At the r2SCAN level, Ca2Pd5P2 (space group P4/mmm) shows a hyperbolic spectral bandwidth Δ(ħω) of 0.00 eV and a mean imaginary dielectric constant ε₂ due to interband transitions at wavelengths of 800 to 2500 nm of 36.
At the r2SCAN level, Mg2Ni3Ga (space group P63/mmc) shows a hyperbolic spectral bandwidth Δ(ħω) of 0.00 eV and a mean imaginary dielectric constant ε₂ due to interband transitions at wavelengths of 800 to 2500 nm of 42.
According to r2SCAN, AlPdHf2 (space group P4/nmm) has a hyperbolic spectral bandwidth Δ(ħω) of 0.00 eV and a mean imaginary dielectric constant ε₂ due to interband transitions at wavelengths of 800 to 2500 nm of 41.
According to r2SCAN, SnNiPt2 (space group P4/mmm) has a hyperbolic spectral bandwidth Δ(ħω) of 0.00 eV and a mean imaginary dielectric constant ε₂ due to interband transitions at wavelengths of 800 to 2500 nm of 37.
At the r2SCAN level, Ag2In3Sn4 (space group C2/m) shows a hyperbolic spectral bandwidth Δ(ħω) of 0.00 eV and a mean imaginary dielectric constant ε₂ due to interband transitions at wavelengths of 800 to 2500 nm of 80.
At the r2SCAN level, La2Pd4Ge3Bi (space group P-4m2) shows a hyperbolic spectral bandwidth Δ(ħω) of 0.00 eV and a mean imaginary dielectric constant ε₂ due to interband transitions at wavelengths of 800 to 2500 nm of 32.
At the r2SCAN level, Ga3PtSc4 (space group Pmm2) shows a hyperbolic spectral bandwidth Δ(ħω) of 0.00 eV and a mean imaginary dielectric constant ε₂ due to interband transitions at wavelengths of 800 to 2500 nm of 38.
At the r2SCAN level, Mg2Ag3Al (space group Cmmm) shows a hyperbolic spectral bandwidth Δ(ħω) of 0.00 eV and a mean imaginary dielectric constant ε₂ due to interband transitions at wavelengths of 800 to 2500 nm of 17.